AgAl2O2(PO4) (space group C2/c) was studied in HSE06, where its theoretical smallest direct gap equals 4.85 eV and its theoretical Eg (with SOC) equals 4.61 eV.

Na4Np3TaN8 (space group #166) was studied in r2SCAN, where its magnetisation μ0M equals 0.31 T and its spin polarization at EF equals 100 %.

Within r2SCAN, BaAg8S5 (space group #11) is found to have an energy separation between the two highest valence bands of 0.20 eV.

CaYP7O20 (space group C2/c) was studied in r2SCAN, where its principal component of the electric field gradient at the calcium site equals 2.31 ×10²¹ V/m², its EFG asymmetry parameter η at the Ca site equals 0.88, its unsigned quadrupole coupling constant (QCC) of Ca equals 2.28 MHz, its highest zero-field quadrupole resonance frequency of the Ca nuclei equals 0.448 MHz, its principal component of the electric field gradient at the yttrium site equals -1.99 ×10²¹ V/m² and its EFG asymmetry parameter η at the Y site equals 0.09.

LaPd3Ga (space group #74) was studied in r2SCAN, where its real dielectric function ε1(633 nm) equals -1.4 and its imaginary part of the relative permittivity at 633 nm equals 19.

C14H14FeO7 (space group #4) was studied in r²SCAN+rVV10, where its theoretical smallest direct gap equals 3.52 eV.

Sc6RhZn2 (space group #71) was studied in r2SCAN, where its interband contribution to ε2 at 3 eV equals 9.3 and its interband contribution to ε2 at 5 eV equals 5.8.

Within r2SCAN, ZrWRh6 (space group #123) is found to have a ⟨q_Bader⟩(Zr) of 1.75 e, a ⟨q_Bader⟩(W) of 1.12 e and a ⟨q_Bader⟩(Rh) of -0.48 e.

NaSrCrF6 (space group #14) was studied in r²SCAN+U, where its mean Bader basin volume V_Bader of Na equals 8.3 Å^3, its mean Bader basin volume V_Bader of Sr equals 16.9 Å^3, its mean Bader basin volume V_Bader of Cr equals 7.4 Å^3 and its mean Bader basin volume V_Bader of F equals 15.1 Å^3.

ScHfPt4Al2 (space group #187) was studied in r2SCAN, where its per-atom electron population of the occupied Sc(3d) states equals 1.7, its barycentre of the filled part of the Sc 3d band referenced to the Fermi energy equals -2.46 eV, its per-atom electron population of the occupied Hf(5d) states equals 2.8, its barycentre of the filled part of the Hf 5d band referenced to the Fermi energy equals -3.11 eV, its per-atom electron population of the occupied Pt(5d) states equals 9.0 and its barycentre of the filled part of the Pt 5d band referenced to the Fermi energy equals -3.89 eV.

KLiPbF4 (space group #11) was studied in r2SCAN, where its energy separation between the two highest valence bands equals 0.00 eV.

Within r2SCAN, CrFeB (space group Fmmm) is found to have a plasma energy ħω_p of 1.88 eV, a √⟨v_F²⟩ of 1.66 ×10⁵ m/s, a ρ0λ product of 25.5 ×10⁻¹⁶ Ω m², a smallest intraband plasma frequency of 1.34 eV, a max. plasma freq. of 2.22 eV and a resistivity–mean free path product along the best axis of 18.8 ×10⁻¹⁶ Ω m².

Li3TlIn2O6 (space group C2/m) was studied in r2SCAN, where its mean Bader basin volume V_Bader of Li equals 3.4 Å^3, its mean Bader basin volume V_Bader of Tl equals 15.1 Å^3, its mean Bader basin volume V_Bader of In equals 11.4 Å^3 and its mean Bader basin volume V_Bader of O equals 14.5 Å^3.

chalcostibite copper antimony disulfide (space group #62) was studied in r²SCAN+rVV10, where its mean Bader basin volume V_Bader of Cu equals 13.2 Å^3, its mean Bader basin volume V_Bader of Sb equals 21.8 Å^3 and its mean Bader basin volume V_Bader of S equals 23.6 Å^3.

V2MoGe (space group P42/mmc) was studied in r2SCAN, where its bare Drude plasma energy equals 2.41 eV, its smallest eigenvalue of the unscreened plasma frequency tensor equals 2.30 eV, its energy of the lowest plasmon mode equals 20.90 eV, its solar absorptance of an opaque sample equals 38 %, its luminous transmittance of a 10 nm thick film equals 13 % and its bandwidth of hyperbolic dispersion equals 0.00 eV.

Within r2SCAN, WRu4Ga3 (space group #166) is found to have an abs. cross section per particle volume (small sphere in water, 400–700 nm) of 6.6 μm²/μm³ and an abs. cross section per particle volume (small sphere in water, 700–1350 nm) of 3.0 μm²/μm³.